* one Cl atom replacing one O atom in a-InGaZnO4 cooled at a rate of 270 K ps⁻¹, site mean: DD-PBE0 (remark: a learned potential made the glass; not checked against measurements) Fermi level, counted upwards from the conduction band minimum, at which the ion takes two electrons and parts into a neutral O vacancy and a distant ion (charge +1) 0.01 eV
* Cl on O's site in amorphous In-Zn oxide (In:Zn = 1:3), at an O site originally bonded to Zn at 1.92 Å, Zn at 1.96 Å, Zn at 1.99 Å, Zn at 2.02 Å: DD-PBE0 (remark: a learned potential made the glass; not checked against measurements; one site in one model) Fermi level, counted upwards from the conduction band minimum, at which the ion takes two electrons and parts into a neutral O vacancy and a distant ion (charge +1) 0.91 eV
* F_O in amorphous In-Ga-Zn-O (In:Ga:Zn = 3:1:1), O site originally coordinated by Ga (1.87 Å) and three In (2.18, 2.25 and 2.30 Å): HSE06 (remark: a learned potential made the glass; not checked against measurements; one site in one model) Fermi level, counted upwards from the conduction band minimum, at which the ion takes two electrons and parts into a neutral O vacancy and a distant ion (charge +1) 0.80 eV
* F on O's site in amorphous In-Ga oxide (In:Ga = 1:5), at an O site originally bonded to Ga at 1.85 Å, Ga at 1.85 Å, Ga at 1.89 Å: DD-PBE0 (remark: a learned potential made the glass; not checked against measurements; one site in one model; includes a lasting rearrangement of the glass) Fermi level, counted upwards from the conduction band minimum, at which the ion takes two electrons and parts into a neutral O vacancy and a distant ion (charge +1) -0.20 eV